Calculations on KAlTe₂ [I4/mcm] ((001) in-plane biaxial strain of -1%) with MACE-MPA-0 (machine-learned potential) yield a volume of 33.2 Å³/atom.
With PET-MAD-S 1.6 (machine-learned potential), we obtain for Ta₃W₄ [R3] (+3% [1-100]/[11-20] shear strain) an energy relative to the unstrained cell of 3.933 meV/atom and a shear stress of 2.589 GPa.